Calculated properties

formula & space group & case & theory & remark & result & experiment \\
\hline
Pb3S2Se & P-1 & As substituting for S (site 3 of 3), 1 in 12 & GGA-PBEsol & doubtful & substitution energy 1.50 eV & - \\
ZrTa4C5 & No. 166 & B_C (site 3 of 3), 5% B & GGA-PBEsol & - & density of states within about 0.4 eV of the Fermi energy 0.292 states/eV per atom & - \\
AuFeCr2Te6 & No. 146 & neutral V_Cr (7-fold site), 30-atom cell & vdW-DF-cx & - & density of states within about 0.4 eV of the Fermi energy 0.752 states/eV per atom; spin polarisation of the electronic states near the Fermi level -17.87 %; net μ_spin per cell 20.16 μB; maximum local spin moment 3.383 μB & - \\
ZrPtSi2 & Pmn21 & (100) surface, 8.1 Å film & optB86b-vdW & - & density of states within about 0.2 eV of the Fermi energy 0.387 states/eV per atom & - \\
HfNb3N4 & No. 221 & - & SevenNet-l3i5 (machine-learned potential) & - & ω_max(Γ) of the simulation cell 485.2 cm-1 & - \\
HfSiC2 & R3m & neutral C-on-Si antisite, 28-atom cell & GGA-PBEsol & - & average outward movement of the atoms coordinating the defect site -0.265 Å; largest atomic shift in the host crystal 0.277 Å & - \\
Au2Cu2InSn (100) surface & No. 107 & 4.0 Å film & GGA-PBE & - & work function Φ 4.37 eV & - \\
InGaN2 (11-20) surface & No. 160 & 6.8 Å film & r²SCAN & doubtful: it includes the strain energy of another functional's geometry & surface energy per unit area 1.46 J m-2 & - \\
Ge2SiH & - & atomically thin sheet, with Cl for the outermost H & HSE & - & calculated bandgap 1.47 eV & - \\
Ga6Sb4AsP & No. 8 & - & r²SCAN+D3(BJ)-ATM & doubtful: it includes the strain energy of another functional's geometry & enthalpy of mixing ΔH_mix from the Imm2 end members Ga3Sb2As and Ga3Sb2P 0.495 meV atom⁻¹ & - \\
chalcopyrite AgGaS2 (110) surface & No. 122 & 8.0 Å film & PBE0@PBE & - & ionization energy 7.22 eV & - \\
ZrPtSi (001) surface & No. 62 & 11.3 Å film & GGA-PBEsol & - & work function Φ 3.95 eV & - \\
face-centered cubic Co (001) surface & - & 5.3 Å film & revPBE & - & work function Φ 4.14 eV & Co (fcc, Fm-3m): work function 5 eV \\
Rh2CdPb2Ge & Fmm2 & - & SCAN & doubtful: it includes the strain energy of another functional's geometry & ΔE_f -0.08 eV/atom & - \\
WAsBr & - & Te substituting for As in a sheet, under +2% of biaxial strain in its plane, 1 in 12 & GGA-PBEsol & - & lattice constant a 3.305 Å; vertical distance between the top and bottom atoms 3.648 Å; mean distance between the dopant and its 3 nearest neighbours 2.734 Å; relative change in area per atom 0.000 % & - \\
Sb6SSe4Te4 & No. 8 & neutral S_i, 30-atom cell & DFT-LDA & - & calculated energy of the lowest unoccupied state relative to the highest occupied state 0.185 eV & - \\
NbSi2 & - & (0001)-cut slab, about 13 Å thick, with Hf for the outermost Nb & vdW-DF2 & - & work function Φ 3.48 eV & - \\
In2GaP3 & No. 156 & - & r²SCAN+D3(BJ)-ATM & - & calculated largest energy gap near the Fermi level 0.999 eV; calculated energy of the lowest unoccupied state relative to the highest occupied state 0.999 eV & - \\
SnGe & No. 164 & - & GGA-PBEsol & - & average volume per atom 28.7 Å³ per atom & - \\
SnSi3 & P-4m2 & neutral O interstitial, 32-atom cell, Sn-rich & SevenNet-0 (machine-learned potential) & doubtful & defect formation energy -2.52 eV & - \\
TiWSi4 & No. 22 & neutral V_Si (next to 5 Si, 3 Ti and 2 W), 36-atom cell & GGA-PBEsol & - & density of states within about 0.4 eV of the Fermi energy 0.335 states/eV per atom & - \\
GeSiN2O & No. 9 & - & GGA-PBE & doubtful & directionally averaged hole effective mass (harmonic mean) 4.873 m_0 & - \\
RbKTl4Bi2 & No. 166 & Sn_Bi, 25% Sn & GGA-PBEsol & - & calculated energy of the lowest unoccupied state relative to the highest occupied state 0.000 eV & - \\
LiH (110) surface & No. 225 & 5.7 Å film & HSE & - & CBM depth below vacuum 0.88 eV & - \\
HfZrSiGe & No. 31 & - & RPBE & - & density of states within about 0.4 eV of the Fermi energy 0.276 states/eV per atom & - \\
TiMoN2 & No. 25 & neutral Mo_Ti, 32-atom cell, from the pure elements & TPSS & doubtful: it includes the strain energy of another functional's geometry & defect formation energy 2.55 eV & - \\
Hf7TiC5 & No. 8 & - & SevenNet-l3i5 (machine-learned potential) & - & aggregate shear-wave velocity V_S 2.699 km/s; Debye temperature from elastic wave velocities 362.2 K & - \\
HfTiO4 & No. 11 & P_O (next to 1 Ti), 1 in 32 & HSE & - & calculated largest energy gap near the Fermi level 1.864 eV; calculated energy of the lowest unoccupied state relative to the highest occupied state 0.356 eV; net μ_spin per cell 1 μB; maximum local spin moment 0.407 μB & HfTiO4 (orthorhombic, Pbcn): optical gap 3.42 eV (film, annealed, indirect allowed transition, XPS Hf:Ti 0.38:0.62, optical absorption) \\
aktashite (Cu6Hg3As4S12) & - & P_S (site 4 of 4), 1 in 12 & GGA-PBEsol & - & lattice constant a 13.62 Å; c-axis length 9.245 Å; mean distance between the dopant and its 4 nearest neighbours 2.297 Å; change in cell volume per atom 0.175 % & - \\
L12 Pd3Au & No. 221 & - & EAM (force field) & - & G_H 41.51 GPa; Hill-averaged Young's modulus 115.7 GPa; enthalpy of mixing ΔH_mix with respect to pure Fm-3m gold and Fm-3m palladium -29.40 meV atom⁻¹ & - \\
SnSi2Ge3 & No. 119 & - & HSE06@PBE & - & calculated bandgap 0.81 eV & - \\
B4SbP3 & No. 215 & - & GGA-PBE & - & average volume per atom 13.2 Å³ per atom & - \\